formula & case & functional & remark & overall mean magnitude of the ¹¹⁵In NMR quadrupolar coupling C_Q [MHz] & mean absolute ¹¹⁵In quadrupolar coupling constant C_Q over the 21 sites coordinated by 5 O atoms [MHz] & mean absolute ¹¹⁵In quadrupolar coupling constant C_Q over the 19 sites coordinated by 6 O atoms [MHz] \\
\hline
a-In–Ga–Zn–O with cation ratio In:Ga:Zn = 3:1:1 & 42 In atoms, melt-quench model no. 8, without defects & r2SCAN with semicore states & such values missed their lab check, which had only other elements; a learned potential made the glass & 212 & 224 & 207 \\